Calculated properties

We ran RPBE//rev-vdW-DF2 on adsorbed Ta atom on the Al-terminated (110) surface of Al3Ta carrying 17.2 preadsorbed Al per nm² (lateral cell area: 1.4 nm²) (remark: the same calculation in rev-vdW-DF2 missed its lab check on clean surfaces; the surface itself rearranges; an adsorbed state may be short-lived) and found that its formation energy relative to Ta(s) is 2.15 eV and its ΔΔE_ads vs. clean surface (positive = weaker binding) is 0.12 eV.
We ran rev-vdW-DF2 on an ordered monolayer of the sulfonic acid C12H26O3S (R-SO3H → RSO3* + ½ H2, R = dodecyl) on adsorbate-free Ag(111) surface (3.97 molecules per square nanometre, with 2 in the computational cell) (remark: this kind of calculation missed its lab check; such tilts were far too large) and found that its avg. tail tilt vs. surface normal is 45 degrees.
When the etch reaction MgF2(s) + NH3(g) → MgF(NH2)(g) + HF(g) of MgF2 in its bulk form (space group P42/mnm) is calculated with HSE06-D3(BJ)//r2SCAN+rVV10 (remark: only r2SCAN+rVV10 has a lab check's verdict), the ΔE_rxn per atom removed (overall reaction) is 5.49 eV.
We ran DFT-HSE06 on B on C's site next to O on C's site in C (space group Fd-3m) (charge 0, spin 1/2, about Cs symmetry, nucleus: C with 4 C at 1.53 to 1.55 Å, 2.33 Å from the atom with the most spin) and found that its ¹³C isotropic hyperfine parameter a_iso is 38.3 MHz, its anisotropic ¹³C HFC A_aniso (A∥ = A_iso + 2A_aniso) is 4.27 MHz, its site spin magnetisation (Voronoi-cell integration) is 0.036 electrons, its Ns↑ − Ns↓ in the atom's PAW sphere is 0.006 electrons and its PAW-sphere p spin population of the atom is 0.020 electrons.
When Ti substituting for W at the (114)[1-10] symmetric tilt grain boundary in C11b WSi2 (substituting on the most compressed W site, one solute atom per 0.82 nm²) is calculated with DFT-r2SCAN (remark: not checked against measurements), the solute segregation energy, referenced to a substitutional site in bulk WSi2 (negative values favour segregation) is -0.09 eV.
When the etch step (*Si)3SiBr + H2O(g) + H2O(g) → (*Si)3Si(OH) + HBr(g) + H2O(g) (H2O replacing Br, with a second H2O as the proton's relay) on bromine-terminated silicon (111) with one Si-Br bond per top-layer atom (1.15 nm² slab model) is calculated with r2SCAN+rVV10, the ZPE correction to Ea (adsorbed state → TS) is 0.03 eV, the vibrational zero-point correction to the saddle-point energy relative to the infinitely separated reactants is 0.14 eV, the E_coads(with ZPE) − E_coads(without ZPE) for both molecules before reaction is 0.11 eV and the ΔE_ZPE (separated reactants → separated products) is -0.07 eV.
We ran HSE06-D3(BJ)//r2SCAN+rVV10 on the reaction O-H* + InMe3 → O-InMe2* + CH4 (first ligand exchange) on hydroxylated monoclinic ZrO2(-111), with 2.3 terminal OH, 2.3 bridging OH and 2.3 H2O per nm² (1.33 nm² cell) (remark: r2SCAN+rVV10 missed its lab check on barriers; other bonds change too) and found that its forward reaction barrier from the adsorbed state is 0.70 eV and its maximum uphill energy along the full pathway through desorption, from any state to any later one is 0.70 eV.
We ran optB88-vdW//rev-vdW-DF2 on the reaction AlH3(N(CH3)3)* → AlH2(N(CH3)3)* + H* on Mo(110) precovered with 10.7 F per nm² (1.12 nm² cell) (remark: the same calculation in rev-vdW-DF2 missed its lab check on clean surfaces' barriers; the layer has a lower arrangement that the search missed; the layer rearranges into a higher form than its reference, and a lower one may exist) and found that its Ea,app (from the gas-phase reactant) is -3.11 eV and its ΔETS relative to the clean surface (gas-phase reference for both) is 0.21 eV.